Calculated properties

## reaction Al(EtCp)Cl2* → AlCl2* + (EtCp)* on Al-terminated NiAl(100)
harmonic transition-state theory on optB88-vdW//rev-vdW-DF2 results
remark: the same calculation in rev-vdW-DF2 missed its lab check on barriers
log10 of the backward rate constant in site⁻¹ s⁻¹ at 300 °C and unit coverages: 7.8
log10 γ at 300 °C, γ = reaction probability per gas-surface collision: 0.0

## Ti substituting for Al at the coincidence interface of NiAl(110) with N-terminated wurtzite AlN(000-1), one solute atom per 0.93 nm², matched at 8:11 surface cells, rotated by 12.4°, AlN strained by 3.7% and -2.7%
RPBE results
remark: the same calculation in r2SCAN missed its lab check; an idealized interface, with no sites tried inside the AlN; the conductor would break within itself first; includes a transfer of charge that parted faces wouldn't have
Rice-Wang change in work of separation per solute atom, solute on the AlN fracture surface (negative if embrittling): -2.98 eV

## Mg substituting for Al at the Σ3 (111)[1-10] symmetric tilt grain boundary in CsCl-type RhAl, substituting on the most open Al site, one solute atom per 0.61 nm²
r2SCAN meta-GGA results
remark: not checked against measurements
E_seg relative to a substitutional site in bulk RhAl (negative if bound): 0.35 eV

## non-crystalline In–Ga–Zn oxide with [In]:[Ga]:[Zn] = 10:1:1, In atom (bonded to 5 O; 3.89 Å from the defect) at interstitial H (charge -1; as a hydroxyl; nearest metals In at 2.4 Å, In at 2.5 Å, In at 2.7 Å, In at 2.9 Å and Ga at 3.2 Å)
r2SCAN meta-GGA results
remark: such values missed their lab check, which had only other elements; a learned potential made the glass; it may ionize in a larger cell; metals trap two of the electrons, and in HSE06 such forms are almost never as stable as charge +1; includes a lasting rearrangement of the glass
C_Q(¹¹⁵In): 340 MHz
η (EFG): 0.79